Calculated properties

[r²SCAN+rVV10] Pm-3m CuAu3(111) on P41212 SiO2(101): shortest distance across = 1.93 Å, interface dipole = -2.44 eV
[r²SCAN+rVV10] pyrochlore-type La2Zr2O7 (110)/cubic Ir (110) (remark: an idealized interface; this method failed its lab check): inverse interface capacitance with frozen ions = 3.4 m²/F, added equivalent oxide thickness with frozen ions = 1.2 Å
[r²SCAN+rVV10] Sn (100)/TaN-ended TaN (10−11) (tungsten carbide structure): work of separation = 2.01 J/m², work of adhesion (at most twice the metal's surface energy) = 1.19 J/m², contact angle = 0 degrees, spacing = 2.25 Å
[DFT (r2SCAN)] Zn in place of Ga at the interface of Pt(001) on GaN(0001), 1.42×10¹⁴ per cm² (remark: a lone dopant may differ; an idealized interface; this method failed its lab check on Si and Ge): shift of the electron barrier (doped less clean) = 0.16 eV
[r²SCAN+rVV10] cubic LaSe (100)/tetragonal Ti2N (110): shortest distance across = 2.54 Å
[hybrid DFT (HSE06)] interfacial H interstitial, NiSi(100) on Si(111), areal density 1.3 × 10¹⁴ cm⁻² (remark: the contact is strongly strained; an idealized interface; the same calculation in r2SCAN failed its lab check): segregation energy (from the interior of Si) = -1.44 eV, segregation energy (from the interior of NiSi) = -0.56 eV, partition energy (inside NiSi less inside Si) = -0.88 eV
[dielectric-dependent PBE0] Y0.8Zn0.2O1.4 on top of GaN (remark: a learned potential made the glass): computed insulator gap = 5.327 eV
[DFT (r2SCAN)] crystalline MoTi/Al2O3 interface, with 2 O/nm² at the interface (remark: a learned potential made the glass): work function of the parted electrode = 4.434 eV, unrelaxed work of separation = 3.110 J/m²
[DFT (r2SCAN)] ScSi on AlSb (001): interface energy = 0.21 J/m²
[DFT (r2SCAN)] Nd0.6Sc0.4O1.29N0.14 on top of ML WSe2 (remark: a learned potential made the glass; this method failed its lab check): insulator density = 5.622 g/cm³, insulator's optical permittivity = 4.430
[r²SCAN+rVV10] rhombohedral Sb2Te3 (0001)/trigonal Si3N4 (10-10): work of separation = 0.80 J/m², shortest distance across = 2.09 Å, interface dipole = -0.03 eV
[hybrid DFT (HSE06)] tetragonal Ga2AsP (001) [zincblende (100)]/tetragonal ZnSnP2 (100), fit 4 (remark: not checked against measurements): valence offset (film less substrate) = 0.12 eV, conduction offset (film less substrate) = 0.17 eV
[DFT (r2SCAN)] amorphous SiO2/largely crystalline HfO2 with an oxide layer of 75% Y and 25% Ti (remark: a learned potential made the glass): threshold shift = -0.217 V, added thickness = 2.559 Å, energy per cation from its crystalline oxide = -0.055 eV
[r²SCAN+rVV10] P-62m Pd2Si(10-10) on P21/m TiS3(001) (remark: this method failed a lab check: work of separation): work of separation = 0.88 J/m²
[r²SCAN+rVV10] hexagonal Cr2AlC (0001)/hexagonal NbN (10-10): work of separation = 4.25 J/m², shortest distance across = 1.89 Å, contact potential = -0.95 eV
[r²SCAN+rVV10] orthorhombic TiSi (001)/orthorhombic Cu3AsS4 (010): shortest distance across = 2.18 Å, interface dipole = -1.14 eV